Simulation summary

Rb2Cd2TeSe2 [C2/m] | r²SCAN+rVV10 | Te 5p PDOS per atom integrated over occupied states: 5.3 | DOS-weighted average of E − E<sub>VBM</sub> over occupied Te 5p states: -1.59 eV | Se 4p PDOS per atom integrated over occupied states: 5.2 | DOS-weighted average of E − E<sub>VBM</sub> over occupied Se 4p states: -2.69 eV
Ca<sub>6</sub>Bi<sub>2</sub>NS [Fm-3m] | r²SCAN+rVV10 | S 3p PDOS per atom integrated over occupied states: 5.4 | barycentre of the filled part of the S 3p band referenced to the Fermi energy: -5.70 eV
PdTeBrCl [P-1] | r²SCAN+rVV10 | Pd 4d PDOS per atom integrated over occupied states: 9.1 | DOS-weighted average of E − E<sub>VBM</sub> over occupied Pd 4d states: -2.61 eV | Te 5s PDOS per atom integrated over occupied states: 1.9 | DOS-weighted average of E − E<sub>VBM</sub> over occupied Te 5s states: -11.04 eV | Te 5p PDOS per atom integrated over occupied states: 3.5 | DOS-weighted average of E − E<sub>VBM</sub> over occupied Te 5p states: -3.52 eV
YbCd<sub>4</sub>O(BO<sub>3</sub>)<sub>3</sub> [Cm] | DFT (r2SCAN) | Yb 5d PDOS per atom integrated over occupied states: 1.2 | DOS-weighted average of E − E<sub>VBM</sub> over occupied Yb 5d states: -3.24 eV | Yb 4f PDOS per atom integrated over occupied states: 13 | DOS-weighted average of E − E<sub>VBM</sub> over occupied Yb 4f states: -1.39 eV | Cd 4d PDOS per atom integrated over occupied states: 9.9 | DOS-weighted average of E − E<sub>VBM</sub> over occupied Cd 4d states: -6.41 eV
La<sub>2</sub>RhPt<sub>3</sub>P<sub>4</sub> [P-4m2] | DFT (r2SCAN) | La 5d PDOS per atom integrated over occupied states: 2.2 | barycentre of the filled part of the La 5d band referenced to the Fermi energy: -3.32 eV | La 4f PDOS per atom integrated over occupied states: 0.2 | barycentre of the filled part of the La 4f band referenced to the Fermi energy: -2.27 eV | Rh 4d PDOS per atom integrated over occupied states: 8.3 | barycentre of the filled part of the Rh 4d band referenced to the Fermi energy: -2.66 eV
NaLaSn<sub>2</sub>Se<sub>4</sub> [P2/m] | r²SCAN+rVV10 | La 5d PDOS per atom integrated over occupied states: 1.8 | La 4f PDOS per atom integrated over occupied states: 0.2 | DOS-weighted average of E − E<sub>VBM</sub> over occupied La 4f states: -1.96 eV | Sn 5s PDOS per atom integrated over occupied states: 1.9 | DOS-weighted average of E − E<sub>VBM</sub> over occupied Sn 5s states: -5.69 eV | Sn 5p PDOS per atom integrated over occupied states: 1.6
NbW<sub>7</sub> [P4/mmm] | DFT (r2SCAN) | Nb 4d PDOS per atom integrated over occupied states: 4.3 | barycentre of the filled part of the Nb 4d band referenced to the Fermi energy: -2.76 eV | W 5d PDOS per atom integrated over occupied states: 4.9 | barycentre of the filled part of the W 5d band referenced to the Fermi energy: -2.96 eV
PbNiUO<sub>6</sub> [P312] | r²SCAN+U | U 6d PDOS per atom integrated over occupied states: 1.7 | DOS-weighted average of E − E<sub>VBM</sub> over occupied U 6d states: -3.66 eV | U 5f PDOS per atom integrated over occupied states: 2.4 | DOS-weighted average of E − E<sub>VBM</sub> over occupied U 5f states: -2.01 eV | O 2p PDOS per atom integrated over occupied states: 4.7 | DOS-weighted average of E − E<sub>VBM</sub> over occupied O 2p states: -2.39 eV